Calculated properties

Task: estimate the rev-vdW-DF2 result for Ir(CH2CHCH2)3* + O* → Ir(CH2CHCH2)2* + CH2CH(CH2)O* over Ir(111) at an O precoverage of 5.0 per nm² (1.61 nm² cell) (remark: this method missed its lab check on clean surfaces' barriers; a lower path may have been missed; only an estimate, as no saddle converged).
Answer: ETS − EIS, with the reactants adsorbed separately as the initial state 0.94 eV